Calculated properties

Mo substitutional at the W site of freestanding single-layer 2H-WSe2 | HSE06 hybrid DFT | stable charge state at midgap Fermi level 0.00 e | single stable charge state 0.00 e
Pb substitutional at the S site of freestanding single-layer 2H-MoS2 | r²SCAN+rVV10 | stable charge state at midgap Fermi level 0.00 e
Ag substitutional at the W site of freestanding single-layer 2H-WS2 | r²SCAN+rVV10 | stable charge state at midgap Fermi level 0.00 e
Ag_ad on free-standing ML h-BN | rev-vdW-DF2 | stable charge state at midgap Fermi level 0.00 e
substrate-free 1L 2H-MoTe2 with one Hf adatom | HSE06 hybrid DFT (remark: a charge is only barely stable) | stable charge state at midgap Fermi level 1 e | maximum stable charge state 1 e | lower limit of the stable charge-state range -1 e